First-principles data

elemental ruthenium [Fm-3m], under [110] uniaxial tensile stress / r2SCAN / ρv² of the slowest elastic wave at 2.5% elongation 118.2 GPa